Calculated properties

Task: estimate the r²SCAN on HSE06 geometries result for Zn incorporated on the Sn sublattice (Zn_Sn) in rutile SnO2 (P42/mnm) (charge -1, spin 1/2, about Cs symmetry, nucleus: Zn with 6 O at 2.01 to 2.28 Å, part of the defect, 2.28 Å from the atom with the most spin).
Answer: eQV_zz/h (⁶⁷Zn) 9.58 MHz and Voronoi spin population of the atom -0.002 electrons